Simulation summary

The (11-20) surface of InGaSb2 in P3m1 (6.8 Å film) was studied in PBEsol+D3 (remark: doubtful: it includes the strain energy of another functional's geometry), where its γ$_{surf}$ equals 0.56 J/m^2.
Within LDA, a 2H-aluminium nitride(10-10) slab (10.8 Å slab) (remark: doubtful: it includes the strain energy of another functional's geometry) is found to have a γ$_{surf}$ of 2.41 J/m^2.
Within GGA-PBE, the (010) surface of VWGe2Si2 in Cmmm (16.1 Å film) is found to have a γ$_{surf}$ of 1.65 J/m^2.
a β1-ZnNi(110) slab (7.7 Å slab) was studied in SevenNet-l3i5 (machine-learned potential), where its γ$_{surf}$ equals 1.44 J/m^2.
The (010) face of ScIn$_2$AlN$_4$ (scandium indium aluminum nitride) in Cm (3.4 Å slab) was studied in GGA-PBE (remark: doubtful: it includes the strain energy of another functional's geometry), where its γ$_{surf}$ equals 1.21 J/m^2.
The (001) face of Ta$_2$VC$_3$ (tantalum vanadium carbide) in Immm (9.3 Å slab) was studied in PET-OMat-S (machine-learned potential), where its γ$_{surf}$ equals 2.95 J/m^2.
Within r²SCAN, the (110) surface of rock-salt SrSe in Fm-3m (8.8 Å film) is found to have a γ$_{surf}$ of 0.80 J/m^2.
a GaInAlPSb$_2$(110) slab in C222$_1$ (11.5 Å slab) was studied in PET-OMAD-S (machine-learned potential), where its γ$_{surf}$ equals 0.62 J/m^2.